First-principles data

| crystal | system | method | remark | change in zero-point energy from the isolated gas molecule and empty glass to the transition state [eV] | ZPE-corrected minus uncorrected reaction energy (both measured from the free gas and the empty glass) [eV] |
|---|---|---|---|---|---|
| borophosphosilicate glass with three B and two P to 14 Si (modelled as Si28B6P4O75) | reaction B-O + CH3OH → B-OCH3 + H-O of one molecule with one B-O bond, at one 1.35 Å bond picked as typical, with the attacked B bonded to 3 O, and the leaving O to 1 B and 1 Si at an angle of 149° to the bond | r2SCAN+rVV10 | the glass is a bond-switching model; the attacked bond doesn't fully break; the energy may include a settling of the glass | 0.01 | 0.08 |